When Rb2NaZnAs2 (Ibam, No. 72) is calculated with r²SCAN+rVV10, the ΔEf is -0.49 eV/atom.
When Ca2Pt3O8 (C2/m, No. 12) is calculated with r2SCAN, the ΔEf is -1.52 eV/atom.
We ran r2SCAN on Hf6AlSn2 (P-62m) and found that its ΔEf is -0.38 eV/atom.
When LaMg7Ag5 (Imm2, No. 44) is calculated with r2SCAN, the ΔEf is -0.18 eV/atom.
When AgCuSe2 (Immm, No. 71) is calculated with r²SCAN+rVV10, the ΔEf is -0.05 eV/atom.
When BaSnF4 (R-3m, No. 166) is calculated with r2SCAN, the ΔEf is -3.21 eV/atom.
When ZrTiIr2As2 (Pm, No. 6) is calculated with r2SCAN, the ΔEf is -1.00 eV/atom.
When KYbAsS4 (P2_1/m, No. 11) is calculated with r²SCAN+rVV10, the ΔEf is -1.16 eV/atom.
When IrAgZn4 (C2/m, No. 12) is calculated with r2SCAN, the ΔEf is -0.13 eV/atom.
When TiVS3 (P2_1/m, No. 11) is calculated with r2SCAN, the ΔEf is -1.42 eV/atom.
When Sr2MgAu3Sn4 (P-4m2, No. 115) is calculated with r2SCAN, the ΔEf is -0.59 eV/atom.
We ran r2SCAN on Ba6Ag5Bi (Immm, No. 71) and found that its ΔEf is -0.40 eV/atom.
We ran r²SCAN+rVV10 on Cs2GaBr5 (I4mm) and found that its ΔEf is -1.52 eV/atom.
When Ti3TaIn2 (P4/mmm) is calculated with r2SCAN, the ΔEf is -0.19 eV/atom.
We ran r2SCAN on Sc4RhAl (F-43m, No. 216) and found that its ΔEf is -0.57 eV/atom.
When Rh2CuSi (Fm-3m, No. 225) is calculated with r2SCAN, the ΔEf is -0.57 eV/atom.
We ran r2SCAN on ScHfPd2 (Fm-3m, No. 225) and found that its ΔEf is -0.74 eV/atom.
We ran r²SCAN+U on AgPuF5 (C2/c, No. 15) and found that its ΔEf is -3.03 eV/atom.
When Ti4SnN2Se (P-6m2, No. 187) is calculated with r2SCAN, the ΔEf is -1.35 eV/atom.
When Na3Sr3TcO8 (R-3m, No. 166) is calculated with r2SCAN, the ΔEf is -2.19 eV/atom.
When BaAc2ZnO5 (I4/mcm, No. 140) is calculated with r2SCAN, the ΔEf is -3.01 eV/atom.
When Ba4RhTeI2 (P2/m, No. 10) is calculated with r²SCAN+rVV10, the ΔEf is -1.41 eV/atom.
When Ti13O22 (P-1, No. 2) is calculated with r²SCAN+U, the ΔEf is -3.19 eV/atom.
When YBi3V4O16 (C222) is calculated with r2SCAN, the ΔEf is -2.41 eV/atom.